Simulation summary

Compound	Space group	System	Method	Remark	Result
WS2	-	primary W recoil, 2H, PKA with 6 S neighbours, 150 atoms, T = 0 K, r2SCAN+rVV10 lattice, ≈3° from one bond vector, heading into that neighbour, 3° from the closest bond vector, θ_c = 130°, passing 0.1 Å from the S atom 2.4 Å ahead, one run with E_PKA = 27.1 eV	PBEsol on r2SCAN geometries	not checked against measurements	trajectory maximum of E_pot − E_pot(perfect crystal) 20.46 eV
single-layer WSe2	-	one impact of a neutral 35 eV Ar atom, impinging along the normal 0.1 Å from the top atom (Se), path 0.10 Å from Se at the top and 1.81 Å from W sunk 1.7 Å below the top, 0 K substrate	r2SCAN	not checked against measurements; one trajectory, not a mean	energy of the relaxed post-impact slab and all outgoing species at rest, relative to the initial slab plus the isolated projectile 5.33 eV
α-cristobalite SiO2(101) slab bearing 4.9 single silanols (≡Si-OH) per square nanometer of surface	-	band of the O-H stretch of OH bonded to Si (one mode per cell) at the reacting site before the step O-SiMe3* + SiH(NMe2)3 → O-SiH(NMe2)2* + SiMe3(NMe2) (earlier: SiMe3(NMe2) binds at O-H and loses NMe2 as HNMe2), 1.6 nm² per periodic cell	rev-vdW-DF2	not checked against measurements	IR intensity per cell with the field normal to the surface 27 km/mol
bare NiO(100)	-	reaction Ni(tfac)* + Htfac(g) → Ni(tfac)2* + H* (on O) (tfac = trifluoroacetylacetonate) at a top Ni atom (originally bonded to 5 O), 1.38 nm² cell	ωB97M-V//r2SCAN+rVV10	not checked against measurements; crowded by its periodic images	reaction energy of the ligand's uptake -1.45 eV
amorphous InGaZnO4 with a surface OH density of 6.9 nm⁻²	-	O atom (in C2H7O3Sn; bonded to C and Sn, and to Zn of the surface; accepting an H bond from O) of the adsorbed product of the step O-Sn(OMe)3* + H2O → O-Sn(OH)(OMe)2* + MeOH (earlier: Sn(OMe)4 monomer binds at O-H and loses OMe as MeOH), coverage = 0.86/nm2	HSE06 ΔSCF on r2SCAN+rVV10 geometries	its lab check passed, but had no case like this; one small patch, and a learned potential made the glass; the surface is metastable, as it has a lower form; the product may have lower forms	O 1s BE (vs. E_vac of the adsorbate-free surface, one-point calibration to experiment) 536.59 eV; O 1s chemical shift referenced to the substrate's own O 1s line 2.05 eV
reaction AlH3(N(CH3)3)* → AlH2(N(CH3)3)* + H* on Al/Sc-terminated Al3Sc(111) precovered with 2.5 (MeCp) per nm²	-	slab cell with a surface area of 2.03 nm²	harmonic transition-state theory on optB88-vdW//rev-vdW-DF2	the same calculation in rev-vdW-DF2 missed its lab check on clean surfaces' barriers; the surface itself rearranges; the layer rearranges into a higher form than its reference, and a lower one may exist; it may split as it lands; may include a further rebuilding of the surface; may be too fast, as any rise to the separated fragments isn't counted	log10(k_f/s⁻¹) at 200 °C 8.8; log10(k_f/s⁻¹) at 300 °C 9.3; log10(k_f/s⁻¹) at 400 °C 9.7
reaction Ti(N(CH3)2)3(NH2)(Cp)* → Ti(N(CH3)2)3(Cp)* + NH2* on N/Ti-terminated TiN(100)	-	-	optB88-vdW//rev-vdW-DF2	this method puts whole depositions too far uphill	energy of reaction with all species adsorbed separately 0.16 eV
Sn on Si's site near the interface of pseudomorphic Si0.75Ge0.25 on Si(001)	-	2.0 Å into the Si from interface 1, Si coordination 4	TASK	one site in one model; shallow levels aren't counted	charge state with the lowest formation energy at every Fermi level in the Si0.75Ge0.25 gap 0.00 e
Mo	Im-3m	ordered substitutional alloy with Ti occupying 1/16 of the Mo sites, neutral Mo15Ti supercell, space group Pm-3m, uniaxial tension along [100], transverse stresses relaxed	r2SCAN	-	transverse strain perpendicular to the loading direction and to [010] at 1% tensile strain -0.3 %; transverse strain perpendicular to the loading direction and to [010] at 2.5% tensile strain -0.6 %; transverse strain perpendicular to the loading direction and to [010] at 5% tensile strain -1.3 %; transverse strain perpendicular to the loading direction and to [010] at 7.5% tensile strain -1.8 %; transverse strain perpendicular to the loading direction and to [010] at 10% tensile strain -2.4 %; transverse strain perpendicular to the loading direction and to [010] at 12.5% tensile strain -3.2 %
boundary diffusion of Hf in fcc Ir along the Σ11 (113)[1-10] symmetric tilt boundary	-	-	PBEsol	the same calculation in r2SCAN missed its lab check	activation enthalpy of diffusion in the [1-10] direction, including any defect formation enthalpy 3.13 eV; activation enthalpy of diffusion in the [33-2] direction, including any defect formation enthalpy 4.15 eV; minimum activation energy over directions, referenced to bulk diffusion -1.40 eV; ΔQ + E_seg for the direction of lowest activation energy, with ΔQ = Q_gb − Q_bulk -1.74 eV
O dangling bond (backed by two Hf) with F in place of the O near the interface of amorphous HfO2 on monolayer MoS2	-	within non-crystalline HfO2, 1.4 Å from interface no. 2	r2SCAN+rVV10	one site in one model; shallow levels aren't counted	thermodynamically stable charge state over the entire 1L-MoS2 band gap 0.00 e
aqueous-phase rupture of the Si–Ge linkage in SiH(GeH3)2-GeH3, a cluster mimicking SiGe, by OH⁻ in the presence of N(CH3)4⁺	-	reactants plus 3 explicit H2O, preformed etchant complex conc. 1 M, associative mechanism	LC-ωPBE-D3(BJ)/SMD//B3LYP-D4	this method missed its lab check; no saddle was found, so a constrained structure stands in for it	free energy of the second transition state (Si–Ge bond breaking) relative to the isolated reactants at 25 °C 51.6 kJ/mol